DFT results

Crystal, Space group, System, Theory, Remark, Result
amorphous SiO2 with 1.4 free OH per nm², -, "ligand transfer O* + GeF4 → O-GeF3* + F*, which hands F to a top Si atom (originally bonded to 4 O), 1.45 nm² cell", ωB97M-V//r²SCAN+rVV10, "not checked against measurements; a higher saddle may lie on the way; one patch of a glass that a learned potential made; the saddle covers only a later part of the step; the site is in a strained three-membered ring; the surface is metastable, as it has a lower form", forward activation barrier starting from the adsorbed reactant 0.56 eV; transition state energy with respect to the separated reactants -0.06 eV; overall barrier (largest rise from any state to a later one) 0.56 eV
a-InGaZnO (In:Ga:Zn = 3:1:2), -, "O atom (bonded to 1 In, 1 Ga and 1 Zn; 2.18 Å from the defect) at interstitial H (charge +1; as a hydroxyl; nearest metals Zn at 2.3 Å, Zn at 2.5 Å, Zn at 2.8 Å, Ga at 3.1 Å and Zn at 3.1 Å)", LAK on r²SCAN geometries, such values missed their lab check; a learned potential made the glass, nuclear quadrupole coupling constant C_Q of ¹⁷O 4.00 MHz
"SiGe oxide etching by HF2⁻(aq) (cluster Ge(OH)3-OSiH3, Ge-O bond broken)", -, "with 4 extra explicit water molecules and 1 M etchant, via an associative route", ωB97M-V/SMD//B3LYP-D4, this method missed its lab check, Gibbs free energy barrier at 25 °C (largest rise from the reactants or any preceding minimum) 35.9 kJ mol⁻¹; log10(k_Eyring/s⁻¹) per bond at 25 °C with 1 mol/L etchant 6.5; log_10 of the per-bond second-order Eyring rate constant (M⁻¹ s⁻¹) at 25 °C in the dilute limit 6.5
AlSb (F-43m) with O on 6.25% of the Sb sites (1.1×10²¹ cm⁻³), -, "periodic array of neutral dopants, at the undoped r2SCAN+rVV10 lattice, site symmetry 3m, no spin-orbit coupling", DFT (r2SCAN), not checked against measurements, "doping-induced shift of the lowest level of the split valence band edge (majority spin) -0.085 eV; spectral weight carried by the lowest level split from the top of the valence band, for majority spin 50 %; doping-induced shift of the second-lowest level of the split valence band edge (majority spin) 0.016 eV; spectral weight of the next-to-lowest majority-spin level formed by the splitting of the top of the valence band 20 %"
unsupported 6-cation-layer (001) slab cleaved from ferroelectric o-ZrO2 (Pca21), -, "polar axis [001], (1×2) slab, 2 OH⁻/H⁺ adsorbed on the positive/negative faces and 1 Zr-site Hf per 53 Å² cell, dopants in the first cation layer of the positively polarized face", r²SCAN on r²SCAN+rVV10 geometries, not checked against measurements, solution energy (taking up monoclinic HfO2 and giving off monoclinic ZrO2) 0.021 eV per Hf
fluorinated monoclinic HfO2(-111) surface (18.3 F/nm²), -, "O atom (bonded to H and C; donating an H bond to F) of intact adsorbed EtCOOH, adsorbate coverage of 0.76 per nm²", r²SCAN ΔSCF on r²SCAN+rVV10 geometries, "not checked against measurements; the surface is metastable, as it has a lower form; a bond of the surface opens", core-level O 1s binding-energy shift (relative to O bonded to H and C in gaseous EtCOOH) 0.41 eV; initial-state part of the O 1s shift (relative to O bonded to H and C in gaseous EtCOOH) 1.83 eV; final-state (screening) part of the O 1s shift (relative to O bonded to H and C in gaseous EtCOOH) -1.42 eV
zinc-blende Si0.5Ge0.5, "F-43m, #216", "gold-on-silicon substitution (AuSi), an ordered alloy, charge 0, spin 1/2, about Cs symmetry, nucleus: Au with 4 Ge at 2.43 to 2.51 Å, part of the defect, 2.5 Å from the atom with the most spin", PBEsol on HSE06 geometries, "transition-metal guests' couplings missed their lab check; not the lowest state that a search found; the ground state is unsure; sensitive to the k-mesh; rough, as it's sensitive to the k-mesh; the orbital term is left out, and may be large", isotropic part of the ¹⁹⁷Au hyperfine tensor -10.7 MHz; ¹⁹⁷Au anisotropic hyperfine coupling b (A_∥ = a + 2b) -8.14 MHz
zircon-type ZrSiO4, -, "aluminum-on-silicon substitution neighboring a nitrogen-on-oxygen substitution (AlSi–NO), charge +3, spin 1/2, about C1 symmetry, nucleus: O with 1 Si at 1.63 Å and 2 Zr at 2.12 to 2.34 Å, 2.86 Å from the atom with the most spin", r²SCAN on HSE06 geometries, -, nuclear quadrupole coupling constant of ¹⁷O -2.78 MHz; Voronoi spin population of the atom 0.011 electrons
amorphous Hf2Si2O5N2, -, "reaction Hf-O + NH3 → Hf-NH2 + H-O of one molecule with one Hf-O bond, at one 2.02 Å bond picked for a low transition state, with the attacked Hf bonded to 6 O, and the leaving O to 2 Hf at an angle of 104° to the bond, before the molecule comes", r²SCAN+rVV10, a learned potential made the glass, Bader charge on the attacked Hf atom 2.64 e; Bader charge of the leaving oxygen -1.22 e
shorted capacitor of tetragonal (P4mm) PbTiO3 (001) on SrO-ended SrRuO3(001) and under Ir(001), -, "17 cation planes terminated by TiO2, cubic perovskite SrRuO3 and fcc Ir electrodes strained to the film, abrupt, single domain, P pointing away from the top electrode, planes numbered from the top electrode", r²SCAN+rVV10, not checked against measurements, g(E_F) for cation layer 13 0.30 per eV per cation; g(E_F) for cation layer 14 0.0046 per eV per cation; g(E_F) for cation layer 15 0.50 per eV per cation; g(E_F) for cation layer 16 0.0056 per eV per cation; g(E_F) for cation layer 17 0.36 per eV per cation
NH3-promoted aqueous Ge-Ge hydrolysis in germanium modeled as the GeH2(OH)-GeH3 cluster, -, "3 additional explicit water molecules, 1 M etchant, direct pathway without an adduct, not the lowest path found", LC-ωPBE-D3(BJ)/SMD//B3LYP-D4, this method missed its lab check; ωB97M-V's barriers for Ge and SiGe are far above those from measured etch rates, Gibbs free energy barrier at 25 °C (largest rise from the reactants or any preceding minimum) 122.7 kJ mol⁻¹
amorphous oxide of Ga and Zn in the atomic ratio 1:1, -, "Ga atom (bonded to 4 O; 3.16 Å from the defect) at an O vacancy holding one H (charge +1; as H on metal; the missing O was bonded to 2 Ga and 1 Zn; nearest metals Ga at 1.5 Å, Ga at 2.1 Å, Zn at 2.3 Å, Ga at 3.3 Å and Ga at 3.4 Å)", DFT (r2SCAN), "not checked against measurements; a learned potential made the glass; without the cell's charged background, about 0.2 eV higher per unit of positive charge; with the core hole its sign may differ", "initial-state Ga 1s core-level shift (CLS) from the mean Ga binding energy in the defect-free film 0.00 eV; Ga 1s binding energy shift in the initial-state approximation, relative to the same atom without the defect 0.01 eV"
anion-site Se-doped P21/c monoclinic Hf0.5Zr0.5O2 at 3.12% of anion sites, -, "no applied stress, one SQS realization with cell contents Hf16Zr16O62Se2", HSE06 on r²SCAN+rVV10 geometries, not checked against measurements, calculated VBM–CBM gap (counting any defect levels) 3.28 eV
C adatom on the Al-terminated (10-11) surface of Ni2Al3, -, -, rev-vdW-DF2, -, net atoms-in-molecules (AIM) charge of the adsorbate -2.85 e; Δφ on adsorption at 1.21 nm² per adsorbate 0.14 eV; upper end of the adsorbate's harmonic vibrational spectrum 650 cm^-1
Fe_2 cluster on 1L-WS2, -, prior to any reaction with the substrate, DFT (PBEsol), the same calculation in r2SCAN+rVV10 missed its lab check; rests on an intact structure that is metastable against reacting with the surface, ΔE(upright or heaped − flat-lying) 0.73 eV
monoclinic zirconia, "P21/c, #14", "magnesium-on-zirconium substitution neighboring a nitrogen-on-oxygen substitution (MgZr–NO), charge 0, spin 1/2, on the O site with 3 Zr at a mean 2.09 Å, about C1 symmetry, nucleus: O with 1 N at 1.37 Å, 1 Mg at 2.16 Å and 1 Zr at 2.22 Å, 1.37 Å from the atom with the most spin", PBEsol on HSE06 geometries, -, ¹⁷O isotropic hyperfine coupling constant -7.88 MHz; ¹⁷O anisotropic HFCC A_aniso (A∥ = A_iso + 2A_aniso) -33.9 MHz; nuclear quadrupole coupling constant of ¹⁷O -11.2 MHz; Voronoi spin population of the atom 0.200 electrons
cubic RhAl (rhodium aluminide), "Pm-3m, #221", "vacancy-mediated migration of gallium, Al sublattice, paired with V_Al, rich limits at the elemental references or the onset of spontaneous vacancy formation, other compounds not considered", PBEsol on r²SCAN geometries, the same calculation in r2SCAN missed its lab check; diffusion in real samples may be far faster, "E_a for diffusion, equilibrium c_v, Rh-rich 2.08 eV; E_a for diffusion, equilibrium c_v, Al-rich 4.02 eV"
"single Se atom on suspended monolayer h-BN with a tetravacancy formed by removing one N and its three nearest neighbours, its 6 edge atoms substituted by O", -, -, HSE06-D3(BJ) on r²SCAN+rVV10 geometries, "r2SCAN+rVV10 missed the one such barrier measured; partly strain, at r2SCAN+rVV10's lattice constant", transition-state energy for permeation relative to the free atom 1.16 eV; penetration TS energy referenced to an adatom on the defect-free sheet 1.64 eV
wurtzite gallium nitride, "P63mc, #186", "lithium-on-gallium substitution neighboring a nitrogen vacancy (LiGa–VN), charge 0, spin 1/2, about Cs symmetry, nucleus: Ga with 4 N at 1.93 to 1.98 Å, 3.09 Å from the atom with the most spin, mean of 2 alike", hybrid DFT (HSE06), "this charge is never the stable one; rough, as it's sensitive to the k-mesh; the isotropic part lacks core polarization", principal value of A(⁶⁹Ga) closest to zero 25.8 MHz; intermediate-magnitude principal value of the ⁶⁹Ga hyperfine tensor 26.2 MHz; ⁶⁹Ga principal hyperfine coupling constant (largest in magnitude) 32.5 MHz
amorphous In-Zn oxide (In:Zn = 2:1), -, "O atom (of a hydroxyl; neighbours In at 2.13 Å (which has 6 O), In at 2.16 Å (6 O); H at 0.992 Å; 0.99 Å from the defect) at interstitial H (charge +1; as a hydroxyl; nearest metals In at 2.6 Å, In at 2.7 Å, In at 3.0 Å, In at 3.1 Å and In at 3.1 Å)", DFT (r2SCAN), "not checked against measurements; a learned potential made the glass; includes a lasting rearrangement of the glass; without the cell's charged background, about 0.2 eV higher per unit of positive charge; with the core hole its sign may differ", "initial-state O 1s core-level shift (CLS) from the mean O binding energy in the defect-free film 0.17 eV; O 1s binding energy shift in the initial-state approximation, relative to the same atom without the defect 0.57 eV"
clean β-Si3N4(0001) surface, -, "C atom (in C10H29N5Ta; bonded to 3 H and N; C-N 1.51 Å; one of 2 alike) of reacted Ta(NMe2)5 (split into C8H23N4Ta (on N and Si), H (on N) and C2H6N (on Si)), adsorbate coverage of 0.67 per nm²", r²SCAN+rVV10, "the surface is metastable, as it has a lower form; other products may be lower", C-H bond length (min) 1.08 Å; length of the longest carbon–hydrogen bond 1.09 Å; vertical offset Δz from the highest non-H atom of the pre-adsorption surface 1.6 Å
Ga2O3 in the amorphous phase, -, "Ga atom (bonded to 5 O; 3.78 Å from the defect) at an O vacancy (charge +2; the missing O was bonded to 3 Ga; nearest metals Ga at 1.7 Å, Ga at 2.1 Å, Ga at 2.8 Å, Ga at 3.1 Å and Ga at 3.6 Å)", LAK on r²SCAN geometries, such values missed their lab check; a learned potential made the glass; includes a lasting rearrangement of the glass, ⁷¹Ga C_Q -19.3 MHz
hydroxylated alpha-Al2O3 (0001) carrying 15.3 × 10¹⁴ bridging OH/cm², -, "band of the C-C stretch of CH bonded to two C (mixed with the Si-C stretch of C bonded to two C and Si; bend of CH bonded to two C; the 3rd highest in wavenumber of 3 such; one mode per cell) at the reacting site after the step O-H* + SiPh(OMe)3 → O-SiPh(OMe)2* + MeOH, 1.4 nm² per periodic cell", DFT (PBEsol), not checked against measurements; the product may have lower forms, I_IR per cell (E ⊥ surface) 12 km/mol
single Co adatom at an A step (with a square microfacet) of Zn(0001), -, -, RPBE, "the same calculation in r2SCAN+rVV10 missed its lab check on barriers; the adatom is metastable, as it's lower once it enters or rearranges the surface", diffusion barrier for hopping along the lower step edge 0.008 eV